DFT results

r2SCAN+rVV10 gives Se4WZr (P3, #143) a density of 6.80 g/cm^3, an energy above the convex hull of competing phases of 50 meV/atom, a cohesive energy of 5.24 eV atom⁻¹ and a DOS at E_F of 0.19 per eV per atom.
r2SCAN meta-GGA predicts that Ag2Zn3O4 (Pna21) has a density of 6.78 g/cm^3, an energy above the convex hull of competing phases of 39 meV/atom and a cohesive energy of 3.49 eV atom⁻¹.
r2SCAN meta-GGA gives FePRu (Pnma, #62) a density of 8.00 g/cm^3, a cohesive energy of 5.20 eV atom⁻¹ and a DOS at E_F of 0.194 per eV per atom.
r2SCAN meta-GGA gives Ga2SiO3 (Pnma) a density of 3.70 g/cm^3, an energy above the convex hull of competing phases of 111 meV/atom, a cohesive energy of 5.13 eV atom⁻¹ and a DOS at E_F of 0.04 per eV per atom.
r2SCAN+rVV10 gives TiO(NO3)2 (P-421c) a density of 2.66 g/cm^3, an energy above the convex hull of competing phases of 5 meV/atom and a cohesive energy of 4.63 eV atom⁻¹.
r2SCAN meta-GGA predicts that Cs3O2Ru (P42/mnm, #136) has a density of 4.85 g/cm^3 and a cohesive energy of 3.24 eV atom⁻¹.
r2SCAN+U predicts that MoNi2O5 (Cc, #9) has a density of 5.65 g/cm^3 and an energy above the convex hull of competing phases of 92 meV/atom.
r2SCAN meta-GGA predicts that WSi (P213) has a density of 12.26 g/cm^3, a cohesive energy of 6.48 eV atom⁻¹ and a DOS at E_F of 0.523 per eV per atom.
r2SCAN meta-GGA gives NbO6SrV (P21/c, #14) a density of 3.59 g/cm^3, an energy above the convex hull of competing phases of 50 meV/atom and a cohesive energy of 6.26 eV atom⁻¹.
r2SCAN meta-GGA predicts that HfTi2 (P6/mmm, #191) has a density of 7.93 g/cm^3, an energy above the convex hull of competing phases of -17 meV/atom, a cohesive energy of 5.26 eV atom⁻¹ and a DOS at E_F of 0.57 per eV per atom.
r2SCAN+rVV10 gives PrScCdH7 (C2/m) (no spin) a density of 5.05 g/cm^3 and a DOS at E_F of 0.035 per eV per atom.
r2SCAN meta-GGA gives AgGaS2 (P42/mbc) a density of 4.86 g/cm^3 and a cohesive energy of 3.47 eV atom⁻¹. In experiments on AgGaS2 (chalcopyrite, I-42d), the density is 4.72 g/cm³ (X-ray).
r2SCAN+rVV10 gives Cu4AuPO4 (P-1) a density of 7.22 g/cm^3, an energy above the convex hull of competing phases of 100 meV/atom, a cohesive energy of 4.55 eV atom⁻¹ and a DOS at E_F of 0.10 per eV per atom.
r2SCAN+rVV10 predicts that Hf2NPSe (Pnma, #62) has a density of 8.89 g/cm^3, an energy above the convex hull of competing phases of 199 meV/atom and a cohesive energy of 6.34 eV atom⁻¹.
r2SCAN+rVV10 predicts that Ba2Sb (I4/mmm) has a density of 5.15 g/cm^3, an energy above the convex hull of competing phases of 22 meV/atom, a cohesive energy of 3.52 eV atom⁻¹ and a DOS at E_F of 0.45 per eV per atom. Measurements on it find a density of 5.23 g/cm³ (La2Sb type, X-ray diffraction).
r2SCAN meta-GGA predicts that Fe2Pt3Si (C2/m) has a density of 14.30 g/cm^3, an energy above the convex hull of competing phases of 164 meV/atom, a cohesive energy of 5.52 eV atom⁻¹ and a DOS at E_F of 0.46 per eV per atom.
r2SCAN meta-GGA gives Cs3CdO2(NO3) (P-1) a density of 4.39 g/cm^3 and a cohesive energy of 3.32 eV atom⁻¹.
r2SCAN+rVV10 predicts that Al3BiTe6 (P622, #177) has a density of 4.01 g/cm^3, an energy above the convex hull of competing phases of 52 meV/atom and a cohesive energy of 3.29 eV atom⁻¹.
r2SCAN meta-GGA predicts that Ag2CuHf (P21/m, #11) has a density of 11.15 g/cm^3, an energy above the convex hull of competing phases of 34 meV/atom, a cohesive energy of 4.06 eV atom⁻¹ and a DOS at E_F of 0.32 per eV per atom.
r2SCAN+U gives Cs2U2O7 (cesium diuranate) (C2/m, #12) a density of 6.48 g/cm^3 and an energy above the convex hull of competing phases of 0 meV/atom.
r2SCAN meta-GGA gives Ag2Pd5Si3 (P1, #1) a density of 9.27 g/cm^3, an energy above the convex hull of competing phases of 43 meV/atom, a cohesive energy of 4.49 eV atom⁻¹ and a DOS at E_F of 0.19 per eV per atom.
r2SCAN meta-GGA gives MnAl2 (P4/mmm) a density of 3.67 g/cm^3, a cohesive energy of 3.63 eV atom⁻¹ and a DOS at E_F of 0.579 per eV per atom.
r2SCAN meta-GGA gives HfTa2W4 (R-3m, #166) a density of 16.95 g/cm^3, an energy above the convex hull of competing phases of 73 meV/atom and a cohesive energy of 7.79 eV atom⁻¹.
r2SCAN+rVV10 gives InMoO4(O2) (P21/c) a density of 4.97 g/cm^3, an energy above the convex hull of competing phases of 95 meV/atom and a cohesive energy of 4.78 eV atom⁻¹.